According to ωB97M-V//r2SCAN+rVV10, C2H4 on clean anatase TiO2(101) (coverage 0.86 per nm², intact) has an adsorption energy (negative if bound) of -0.59 eV.
At the RPBE-D3//r2SCAN+rVV10 level, C2H5 on hydroxylated α-cristobalite SiO2(101) with 4.9 Q3 silanols per nm² (coverage 0.61 per nm², intact) (remark: the same calculation in r2SCAN+rVV10 missed its lab check) shows an adsorption energy (negative if bound) of -0.36 eV.
At the RPBE-D3//r2SCAN+rVV10 level, SiH2/hydroxylated m-ZrO2(-111), bridging OH density 4.5 nm⁻² (coverage 0.75 per nm², intact) (remark: not checked against measurements; a bond of the surface opens) shows an adsorption energy (negative if bound) of -2.39 eV.
At the RPBE//rev-vdW-DF2 level, Ru(C2H5)Cp(CO)2 adsorbed on Ru(0001) precovered with 5.0 C2H5 per nm² (1.59 nm² cell) (remark: the same calculation in rev-vdW-DF2 missed its lab check on clean surfaces; the layer rearranges into a higher form than its reference, and a lower one may exist; the search may have missed a lower arrangement of the layer) shows an adsorption energy E_ads (negative = bound) of 2.69 eV.
At the ωB97M-V//r2SCAN+rVV10 level, SiH4 on a Si(100)-(2×1) slab whose dimer atoms each carry one H (coverage 0.85 per nm², intact) (remark: not checked against measurements) shows an adsorption energy (negative if bound) of -0.27 eV.
At the HSE06-D3//r2SCAN+rVV10 level, AlMe3 adsorbed on Si0.5Ge0.5(100), with OH on each dimer's Si and H on its Ge, on alternate sides of the row (coverage 0.82 per nm², intact) (remark: not checked against measurements; one random arrangement of the alloy; counts from the monomer, though the vapour can be largely dimers; at best metastable, as a reacted form is lower in r2SCAN+rVV10) shows an adsorption energy (negative if bound) of -1.44 eV.
According to RPBE-D3//r2SCAN+rVV10, AlCl3 adsorbed on the clean α-Al2O3(1-102) surface (coverage 0.82 per nm², intact) (remark: not checked against measurements; counts from the monomer, though the vapour can be largely dimers) has an adsorption energy (negative if bound) of -3.02 eV.
At the r2SCAN+rVV10//rev-vdW-DF2 level, CO2 adsorbed on the Ir(111) surface precovered with 9.7 × 10^14 O atoms/cm² (1.03 nm² cell) (remark: the same calculation in rev-vdW-DF2 missed its lab check on clean surfaces; the search may have missed a lower arrangement of the layer) shows an adsorption energy E_ads (negative = bound) of -0.30 eV and a change in adsorbate binding energy from the clean surface (positive = weakened, negative = strengthened) of -0.04 eV.
At the optB88-vdW//rev-vdW-DF2 level, SiCl3CH3 adsorbed on Si-terminated PtSi(011) (axes b < a < c) (remark: the same calculation in rev-vdW-DF2 missed its lab check) shows an adsorption energy E_ads (negative = bound) of -0.53 eV and an E_form using CH4, SiH4, HCl and H2 gases as references of -2.99 eV.
At the RPBE level, MeNH2 adsorbed on bare TiN(100) (coverage 0.86 per nm², intact) (remark: the same calculation in r2SCAN+rVV10 missed its lab check; the program warned about an electronic state) shows an adsorption energy (negative if bound) of -0.42 eV.
At the r2SCAN+rVV10 level, Pt(MeCp)Me3 adsorbed on bare Ge(100), with buckled dimers (p(2×2)) (coverage 0.78 per nm², intact) (remark: this method missed its lab check; partly dissociated, with a bond stretched by over 18%; at best metastable, as a reacted form is lower in r2SCAN+rVV10) shows an adsorption energy (negative if bound) of -1.70 eV.
According to r2SCAN+rVV10, WCl5 adsorbed on bare NiAl(110) (coverage 1.08 per nm², intact) (remark: this method missed its lab check) has an adsorption energy (negative if bound) of -2.80 eV.
According to RPBE//rev-vdW-DF2, SiCl2 adsorbed on the Rh(211) surface precovered with 23.4 × 10^14 Si atoms/cm² (1.07 nm² cell) (remark: the same calculation in rev-vdW-DF2 missed its lab check on clean surfaces; the surface itself rearranges; the layer rearranges into a lower form than its reference; an adsorbed state may be short-lived; the layer has a lower arrangement that the search missed) has an adsorption energy E_ads (negative = bound) of 0.16 eV and a change in adsorbate binding energy from the clean surface (positive = weakened, negative = strengthened) of 2.97 eV.
According to optB88-vdW//rev-vdW-DF2, SiCl3CH2CHCH2 on Si-terminated MnP-type RhSi(011), axes b < a < c (remark: the same calculation in rev-vdW-DF2 missed its lab check) has an adsorption energy E_ads (negative = bound) of -1.23 eV and an E_form using CH4, SiH4, HCl and H2 gases as references of -0.92 eV.
According to r2SCAN+rVV10, CHF3 adsorbed on fluorinated monoclinic HfO2(001), with 7.6 bridging F per nm² (coverage 0.95 per nm², intact) (remark: not checked against measurements; one of several forms of this termination; the surface is metastable, as it has a lower form) has an adsorption energy (negative if bound) of -0.64 eV.
According to r2SCAN+rVV10//rev-vdW-DF2, HF adsorbed on the Mo(110) surface precovered with 11.6 × 10^14 C atoms/cm² (1.12 nm² cell) (remark: the same calculation in rev-vdW-DF2 missed its lab check on clean surfaces; the surface itself rearranges; the layer rearranges into a lower form than its reference; an adsorbed state may be short-lived; the search may have missed a lower arrangement of the layer; may include a further rebuilding of the surface) has an adsorption energy E_ads (negative = bound) of -0.66 eV and a change in adsorbate binding energy from the clean surface (positive = weakened, negative = strengthened) of -0.25 eV.
At the RPBE//rev-vdW-DF2 level, RuO4 adsorbed on the Al-terminated RuAl(100) surface pre-covered by 22.3 Ru nm⁻² (1.07 nm² cell) (remark: the same calculation in rev-vdW-DF2 missed its lab check on clean surfaces; the program warned about an electronic state; it may split as it lands; the layer is metastable) shows an adsorption energy E_ads (negative = bound) of -6.67 eV.
At the RPA@PBEsol//r2SCAN+rVV10 level, SiH4 on the (111) face of fluorinated bixbyite Y2O3 with 3.1 bridging F/nm² (coverage 0.52 per nm², intact) (remark: not checked against measurements) shows an adsorption energy (negative if bound) of -0.43 eV.
According to HSE06-D3//r2SCAN+rVV10, iPrOH adsorbed on 4H-SiC(0001), with one H on each top Si atom (coverage 1.02 per nm², intact) (remark: not checked against measurements) has an adsorption energy (negative if bound) of -0.30 eV.
At the HSE06-D3//r2SCAN+rVV10 level, H2O2 adsorbed on the clean β-Ga2O3(010) surface (coverage 0.73 per nm², intact) (remark: the surface is metastable, as it has a lower form; at best metastable, as a reacted form is lower in r2SCAN+rVV10) shows an adsorption energy (negative if bound) of -2.15 eV.
At the vdW-DF2 level, HCl adsorbate on the clean (110) surface of copper (coverage 0.93 per nm², intact) (remark: the same calculation in r2SCAN+rVV10 missed its lab check; at best metastable, as a reacted form is lower in r2SCAN+rVV10) shows an adsorption energy (negative if bound) of -0.20 eV.
At the r2SCAN+rVV10//rev-vdW-DF2 level, PF3* on Si-terminated tetragonal MoSi2(112) precovered with 15.7 Si*/nm² (1.65 nm² cell) (remark: the same calculation in rev-vdW-DF2 missed its lab check on clean surfaces; the search may have missed a lower arrangement of the layer; the layer is metastable) shows an adsorption energy E_ads (negative = bound) of -0.76 eV.
According to rev-vdW-DF2//r2SCAN+rVV10, atomic H adsorbed on GaN(0001), with three Cl for every four top Ga atoms (coverage 0.95 per nm²) (remark: not checked against measurements; the slab has an unscreened polarization field; a bond of the surface opens) has an adsorption energy (negative if bound) of -1.00 eV and a ΔE_ads relative to ½ H2(g) of 1.43 eV.
At the r2SCAN+rVV10//rev-vdW-DF2 level, atomic Cl adsorbed on Ni/Si-terminated NiSi(111) precovered with 3.5 Cl per nm² (1.16 nm² cell) (remark: the same calculation in rev-vdW-DF2 missed its lab check on clean surfaces) shows an adsorption energy E_ads (negative = bound) of -3.42 eV and a change in adsorbate binding energy from the clean surface (positive = weakened, negative = strengthened) of 0.55 eV.